DFT results

Ag4Zn2SiGeSe4Te4 (space group C2) | r2SCAN meta-GGA | mean electron effective mass: 0.12 m_e
Ag3AuHg2O8 (space group P-1), uniaxially strained by +2% along [100] | r2SCAN meta-GGA | mean electron effective mass: 2.35 m_e
Ca2Ti2S3O3 (space group Fmm2) | r2SCAN meta-GGA (remark: doubtful) | mean electron effective mass: 0.61 m_e
In3GaS4 (space group Cm) | r2SCAN+D3(BJ) | mean electron effective mass: 0.19 m_e
P2S3 (space group P21/c), on the lattice of As2S3 | rev-vdW-DF2 | mean electron effective mass: 1.03 m_e
In2Ga5P7 (space group R3m) | r2SCAN meta-GGA | mean electron effective mass: 0.19 m_e
zinc-blende BeSe (space group F-43m), -3% biaxial strain in the (111) plane | TASK | mean electron effective mass: 0.33 m_e
InS (space group Pnnm), uniaxially strained by -3% along [100] | TASK | mean electron effective mass: 0.44 m_e; vs observed: unstrained InS (orthorhombic, Pnnm): electron mass 0.4 m_e
Pb2Cd3SeTe4 (space group Cm) | GGA-PBEsol | mean electron effective mass: 0.60 m_e
WSe2 (space group P-6m2), at p = 1.5 GPa | rev-vdW-DF2 | mean electron effective mass: 0.47 m_e
ScCa2TaO6 (space group Fm-3m) | r2SCAN meta-GGA | mean electron effective mass: 0.56 m_e
C16H6F4N2O2 (space group P2_1/c), at p = 4 GPa | HISS (remark: doubtful) | mean electron effective mass: 3.98 m_e
C18H16Cl2N4O2Se2 (space group P-1) | r2SCAN+rVV10 | mean electron effective mass: 2.02 m_e
Fr3RbCu4 (space group Pmmm) | TASK | mean electron effective mass: 0.27 m_e
Pb2TiSiO6 (space group P4/mmm) | TPSS (remark: doubtful) | mean electron effective mass: 0.61 m_e
AgBC4PN3 (space group R3m) | GGA-PBEsol (remark: doubtful) | mean electron effective mass: 3.24 m_e
NbSe2Cl2, nanosheet, in-plane uniaxial ε = +1%, ⊥ shortest lattice translation | HSE12 | mean electron effective mass: 1.40 m_e
GaVO4 (space group P2/c) | GGA-PBEsol | mean electron effective mass: 1.50 m_e
ScNbO4 (space group Cmmm), +0.8% uniaxial strain along [100] | GGA-PBEsol | mean electron effective mass: 0.81 m_e
C6FI2N3O6 (space group C2), at p = 2 GPa | rVV10 (remark: doubtful: two programs disagree under rVV10) | mean electron effective mass: 3.97 m_e
orthorhombic CsPbBr3, under biaxial strain of -1.5% in the (010) plane, other dimensions fixed | r2SCAN meta-GGA | mean electron effective mass: 0.71 m_e
LaSH (space group P-6m2), at p = 6 GPa | GGA-PBEsol | mean electron effective mass: 0.35 m_e
anti-Ruddlesden–Popper Ca4Bi2O | GGA-PBEsol | mean electron effective mass: 0.20 m_e
Sn3P2Se6 (space group P-3) | LAK (remark: doubtful: the gap is so narrow that the bands may be inverted) | mean electron effective mass: 0.38 m_e